Computed values

VNb2HfC4 [P4/mmm]
functional: GGA-PBEsol
K0: 297 GPa